compound  symmetry  case  method  minimum optical phonon frequency ω_min at the Γ point (imaginary modes negative) [cm⁻¹]
strontium calcium lead telluride Sr₂CaPbTe₄  P2/m  uniaxial strain ε = +0.5% along [001]  MACE-MPA-0 (machine-learned potential)  42.61